Relaxed structures from a DFT study of OH adsorbed on Rh(211) precovered with 5.6 Cl per nm²

They can include metastable forms and reference structures, such as a clean host or a free molecule. Learned potentials proposed many of the starting structures, and made any amorphous part.

A slab (Cl6HORh72), relaxed in rev-vdW-DF2 with the first 36 atoms held:
80
Lattice="10.4379 0 0 -2.0876 10.227 0 0 0 22.5" pbc="T T F"
Rh 9.394 0.852 6
Rh 7.307 2.557 6
Rh 5.219 4.261 6
Rh 3.131 5.966 6
Rh 1.044 7.67 6
Rh -1.044 9.375 6
Rh 3.479 0 6.778
Rh 1.392 1.704 6.778
Rh -0.696 3.409 6.778
Rh 7.654 5.114 6.778
Rh 5.567 6.818 6.778
Rh 3.479 8.523 6.778
Rh 5.915 0.852 7.556
Rh 3.827 2.557 7.556
Rh 1.74 4.261 7.556
Rh -0.348 5.966 7.556
Rh 8.002 7.67 7.556
Rh 5.915 9.375 7.556
Rh 0 0 8.334
Rh 8.35 1.704 8.334
Rh 6.263 3.409 8.334
Rh 4.175 5.114 8.334
Rh 2.088 6.818 8.334
Rh 0 8.523 8.334
Rh 2.436 0.852 9.112
Rh 0.348 2.557 9.112
Rh 8.698 4.261 9.112
Rh 6.611 5.966 9.112
Rh 4.523 7.67 9.112
Rh 2.436 9.375 9.112
Rh 6.959 0 9.89
Rh 4.871 1.704 9.89
Rh 2.783 3.409 9.89
Rh 0.696 5.114 9.89
Rh -1.392 6.818 9.89
Rh 6.959 8.523 9.89
Rh 9.39 0.836 10.64
Rh 7.293 2.55 10.641
Rh 5.212 4.246 10.638
Rh 3.121 5.959 10.642
Rh 1.041 7.659 10.641
Rh -1.056 9.366 10.64
Rh 9.724 3.387 11.41
Rh 5.549 6.799 11.404
Rh 1.38 10.206 11.407
Rh 1.379 1.692 11.463
Rh 7.65 5.103 11.452
Rh 3.467 8.505 11.47
Rh 5.927 0.843 12.208
Rh 3.833 2.555 12.197
Rh 1.72 4.273 12.216
Rh -0.333 5.952 12.215
Rh 8.002 7.671 12.198
Rh 5.901 9.381 12.214
Rh 8.346 1.699 12.964
Rh 6.247 3.403 13.005
Rh 4.168 5.099 12.97
Rh 2.09 6.821 13.015
Rh -0.006 8.517 12.976
Rh 8.346 10.21 13.011
Rh 2.406 0.846 13.707
Rh 0.32 2.519 13.736
Rh 8.665 4.235 13.728
Rh 6.61 5.929 13.706
Rh 4.486 7.655 13.737
Rh 2.436 9.328 13.732
Rh 2.833 3.388 14.439
Rh 9.02 6.867 14.438
Rh 4.862 1.812 14.479
Rh 7.047 8.528 14.46
Rh 7.046 0.085 14.568
Rh 0.816 5.255 14.593
Cl 9.49 3.157 15.703
Cl 5.469 6.621 15.688
Cl 1.352 10.225 15.71
O 6.303 1.556 15.864
H 6.962 2.284 15.875
Cl 2.409 4.593 16.326
Cl -0.121 6.742 16.305
Cl 6.603 9.902 16.274

A slab (Cl6HORh72), relaxed in rev-vdW-DF2 with the first 36 atoms held:
80
Lattice="10.4379 0 0 -2.0876 10.227 0 0 0 22.5" pbc="T T F"
Rh 9.394 0.852 6
Rh 7.307 2.557 6
Rh 5.219 4.261 6
Rh 3.131 5.966 6
Rh 1.044 7.67 6
Rh -1.044 9.375 6
Rh 3.479 0 6.778
Rh 1.392 1.704 6.778
Rh -0.696 3.409 6.778
Rh 7.654 5.114 6.778
Rh 5.567 6.818 6.778
Rh 3.479 8.523 6.778
Rh 5.915 0.852 7.556
Rh 3.827 2.557 7.556
Rh 1.74 4.261 7.556
Rh -0.348 5.966 7.556
Rh 8.002 7.67 7.556
Rh 5.915 9.375 7.556
Rh 0 0 8.334
Rh 8.35 1.704 8.334
Rh 6.263 3.409 8.334
Rh 4.175 5.114 8.334
Rh 2.088 6.818 8.334
Rh 0 8.523 8.334
Rh 2.436 0.852 9.112
Rh 0.348 2.557 9.112
Rh 8.698 4.261 9.112
Rh 6.611 5.966 9.112
Rh 4.523 7.67 9.112
Rh 2.436 9.375 9.112
Rh 6.959 0 9.89
Rh 4.871 1.704 9.89
Rh 2.783 3.409 9.89
Rh 0.696 5.114 9.89
Rh -1.392 6.818 9.89
Rh 6.959 8.523 9.89
Rh 9.383 0.842 10.637
Rh 7.298 2.552 10.639
Rh 5.211 4.245 10.641
Rh 3.122 5.957 10.635
Rh 1.032 7.667 10.647
Rh -1.05 9.348 10.663
Rh 1.38 1.695 11.394
Rh 7.63 5.093 11.446
Rh 5.557 6.805 11.401
Rh 3.474 8.499 11.439
Rh 1.372 10.223 11.426
Rh 9.725 3.384 11.45
Rh 5.917 0.829 12.22
Rh 3.831 2.562 12.205
Rh 1.737 4.266 12.195
Rh -0.328 5.963 12.19
Rh 8.005 7.676 12.206
Rh 5.901 9.387 12.211
Rh 8.342 1.708 12.992
Rh 6.261 3.404 13.003
Rh 4.173 5.093 12.984
Rh 2.105 6.792 12.97
Rh -0.016 8.543 13.042
Rh 8.33 10.217 12.974
Rh 2.427 0.867 13.694
Rh 0.307 2.524 13.709
Rh 8.69 4.237 13.73
Rh 6.594 5.948 13.696
Rh 4.478 7.647 13.714
Rh 2.448 9.366 13.745
Rh 4.868 1.745 14.442
Rh 2.882 3.44 14.48
Rh 0.688 5.134 14.491
Rh 9.008 6.794 14.464
Rh 7.05 8.544 14.478
Rh 6.984 0.08 14.551
Cl 0.767 8.503 15.326
H 9.253 0.517 15.731
Cl 1.299 1.631 15.732
Cl 5.611 6.825 15.719
O 6.548 9.985 15.812
Cl 9.156 4.961 16.054
Cl 2.437 5.059 16.116
Cl 5.803 1.034 16.429

A slab (Cl6HORh72), relaxed in rev-vdW-DF2 with the first 36 atoms held:
80
Lattice="10.4379 0 0 -2.0876 10.227 0 0 0 22.5" pbc="T T F"
Rh 9.394 0.852 6
Rh 7.307 2.557 6
Rh 5.219 4.261 6
Rh 3.131 5.966 6
Rh 1.044 7.67 6
Rh -1.044 9.375 6
Rh 3.479 0 6.778
Rh 1.392 1.704 6.778
Rh -0.696 3.409 6.778
Rh 7.654 5.114 6.778
Rh 5.567 6.818 6.778
Rh 3.479 8.523 6.778
Rh 5.915 0.852 7.556
Rh 3.827 2.557 7.556
Rh 1.74 4.261 7.556
Rh -0.348 5.966 7.556
Rh 8.002 7.67 7.556
Rh 5.915 9.375 7.556
Rh 0 0 8.334
Rh 8.35 1.704 8.334
Rh 6.263 3.409 8.334
Rh 4.175 5.114 8.334
Rh 2.088 6.818 8.334
Rh 0 8.523 8.334
Rh 2.436 0.852 9.112
Rh 0.348 2.557 9.112
Rh 8.698 4.261 9.112
Rh 6.611 5.966 9.112
Rh 4.523 7.67 9.112
Rh 2.436 9.375 9.112
Rh 6.959 0 9.89
Rh 4.871 1.704 9.89
Rh 2.783 3.409 9.89
Rh 0.696 5.114 9.89
Rh -1.392 6.818 9.89
Rh 6.959 8.523 9.89
Rh 5.21 4.256 10.634
Rh 3.124 5.952 10.637
Rh 1.033 7.66 10.635
Rh -1.048 9.364 10.631
Rh 9.37 0.844 10.66
Rh 7.307 2.529 10.661
Rh 1.373 1.684 11.406
Rh 7.639 5.089 11.402
Rh 3.461 8.499 11.402
Rh 9.734 3.392 11.469
Rh 5.554 6.803 11.455
Rh 1.377 10.211 11.454
Rh 5.899 0.859 12.194
Rh 3.808 2.568 12.195
Rh 1.755 4.252 12.211
Rh -0.353 5.97 12.205
Rh 7.999 7.663 12.184
Rh 5.924 9.364 12.203
Rh 6.251 3.399 12.96
Rh 4.167 5.105 12.997
Rh 2.079 6.811 12.965
Rh -0.006 8.51 12.996
Rh 8.35 10.218 12.969
Rh 8.365 1.724 13.104
Rh 2.419 0.795 13.72
Rh 0.363 2.559 13.736
Rh 8.701 4.282 13.728
Rh 6.563 5.942 13.729
Rh 4.527 7.63 13.714
Rh 2.394 9.37 13.708
Rh 4.901 1.7 14.44
Rh 0.685 5.188 14.451
Rh -1.3 6.883 14.472
Rh 6.965 8.544 14.453
Rh 4.81 10.19 14.503
Rh 2.915 3.552 14.596
Cl 8.333 1.527 15.493
Cl 1.415 1.601 15.718
Cl 7.409 4.901 15.722
Cl 3.499 8.568 15.745
O 4.466 2.983 15.914
H 5.152 3.685 15.975
Cl 8.451 8.29 16.241
Cl 2.063 5.115 16.28

A slab (Cl6HORh72), relaxed in rev-vdW-DF2 with the first 36 atoms held:
80
Lattice="10.4379 0 0 -2.0876 10.227 0 0 0 22.5" pbc="T T F"
Rh 9.394 0.852 6
Rh 7.307 2.557 6
Rh 5.219 4.261 6
Rh 3.131 5.966 6
Rh 1.044 7.67 6
Rh -1.044 9.375 6
Rh 3.479 0 6.778
Rh 1.392 1.704 6.778
Rh -0.696 3.409 6.778
Rh 7.654 5.114 6.778
Rh 5.567 6.818 6.778
Rh 3.479 8.523 6.778
Rh 5.915 0.852 7.556
Rh 3.827 2.557 7.556
Rh 1.74 4.261 7.556
Rh -0.348 5.966 7.556
Rh 8.002 7.67 7.556
Rh 5.915 9.375 7.556
Rh 0 0 8.334
Rh 8.35 1.704 8.334
Rh 6.263 3.409 8.334
Rh 4.175 5.114 8.334
Rh 2.088 6.818 8.334
Rh 0 8.523 8.334
Rh 2.436 0.852 9.112
Rh 0.348 2.557 9.112
Rh 8.698 4.261 9.112
Rh 6.611 5.966 9.112
Rh 4.523 7.67 9.112
Rh 2.436 9.375 9.112
Rh 6.959 0 9.89
Rh 4.871 1.704 9.89
Rh 2.783 3.409 9.89
Rh 0.696 5.114 9.89
Rh -1.392 6.818 9.89
Rh 6.959 8.523 9.89
Rh 9.384 0.846 10.64
Rh 7.305 2.547 10.639
Rh 5.21 4.253 10.64
Rh 3.127 5.948 10.638
Rh 1.03 7.661 10.645
Rh -1.055 9.362 10.636
Rh 1.374 1.688 11.406
Rh 7.645 5.092 11.414
Rh 3.465 8.499 11.403
Rh 9.731 3.397 11.469
Rh 5.557 6.8 11.464
Rh 1.38 10.211 11.456
Rh 5.913 0.85 12.186
Rh 3.83 2.553 12.203
Rh 1.724 4.27 12.209
Rh 8.01 7.659 12.207
Rh 5.901 9.382 12.204
Rh -0.353 5.968 12.266
Rh 8.353 1.695 13.015
Rh 6.257 3.403 12.977
Rh 4.17 5.098 13.007
Rh 2.089 6.81 12.957
Rh -0.009 8.526 12.99
Rh 8.338 10.218 12.972
Rh 2.442 0.819 13.717
Rh 0.314 2.542 13.736
Rh 8.692 4.214 13.74
Rh 6.585 5.939 13.734
Rh 4.513 7.64 13.721
Rh 2.401 9.349 13.731
Rh 2.878 3.414 14.447
Rh 6.911 8.571 14.43
Rh 7.038 0.059 14.472
Rh 4.868 1.741 14.461
Rh 0.823 5.154 14.563
Rh -1.369 6.996 14.562
Cl 1.217 1.429 15.673
Cl 7.484 4.866 15.688
Cl 3.279 8.255 15.703
O 0.181 6.617 15.819
H 0.842 7.345 15.82
Cl 6.318 1.429 16.257
Cl 2.394 4.674 16.326
Cl 8.098 8.321 16.372

A slab (Cl6HORh72), relaxed in rev-vdW-DF2 with the first 36 atoms held:
80
Lattice="10.4379 0 0 -2.0876 10.227 0 0 0 22.5" pbc="T T F"
Rh 9.394 0.852 6
Rh 7.307 2.557 6
Rh 5.219 4.261 6
Rh 3.131 5.966 6
Rh 1.044 7.67 6
Rh -1.044 9.375 6
Rh 3.479 0 6.778
Rh 1.392 1.704 6.778
Rh -0.696 3.409 6.778
Rh 7.654 5.114 6.778
Rh 5.567 6.818 6.778
Rh 3.479 8.523 6.778
Rh 5.915 0.852 7.556
Rh 3.827 2.557 7.556
Rh 1.74 4.261 7.556
Rh -0.348 5.966 7.556
Rh 8.002 7.67 7.556
Rh 5.915 9.375 7.556
Rh 0 0 8.334
Rh 8.35 1.704 8.334
Rh 6.263 3.409 8.334
Rh 4.175 5.114 8.334
Rh 2.088 6.818 8.334
Rh 0 8.523 8.334
Rh 2.436 0.852 9.112
Rh 0.348 2.557 9.112
Rh 8.698 4.261 9.112
Rh 6.611 5.966 9.112
Rh 4.523 7.67 9.112
Rh 2.436 9.375 9.112
Rh 6.959 0 9.89
Rh 4.871 1.704 9.89
Rh 2.783 3.409 9.89
Rh 0.696 5.114 9.89
Rh -1.392 6.818 9.89
Rh 6.959 8.523 9.89
Rh 5.208 4.256 10.633
Rh 3.125 5.951 10.638
Rh 1.033 7.663 10.639
Rh -1.048 9.364 10.635
Rh 9.369 0.845 10.661
Rh 7.303 2.531 10.661
Rh 1.371 1.686 11.401
Rh 7.636 5.092 11.404
Rh 3.46 8.499 11.4
Rh 9.727 3.397 11.463
Rh 5.558 6.805 11.453
Rh 1.379 10.213 11.457
Rh 5.902 0.857 12.201
Rh 3.822 2.558 12.184
Rh 1.744 4.264 12.203
Rh -0.36 5.98 12.196
Rh 8.019 7.655 12.21
Rh 5.925 9.361 12.195
Rh 6.252 3.408 12.969
Rh 4.16 5.099 13.004
Rh 2.083 6.807 12.969
Rh -0.007 8.516 13
Rh 8.349 10.216 12.968
Rh 8.368 1.722 13.103
Rh 2.423 0.8 13.727
Rh 0.357 2.582 13.712
Rh 8.69 4.27 13.725
Rh 6.559 5.943 13.725
Rh 4.519 7.625 13.707
Rh 2.394 9.373 13.716
Rh 6.937 8.548 14.437
Rh 4.896 1.712 14.453
Rh 2.807 3.519 14.495
Rh 0.775 5.141 14.454
Rh 4.836 10.167 14.499
Rh -1.275 6.961 14.589
Cl 8.24 1.604 15.495
Cl 1.367 1.691 15.715
Cl 7.564 5.063 15.709
Cl 3.495 8.539 15.763
O 0.228 6.342 15.956
H 0.869 7.072 16.08
Cl 4.455 3.217 16.183
Cl 8.341 8.53 16.26
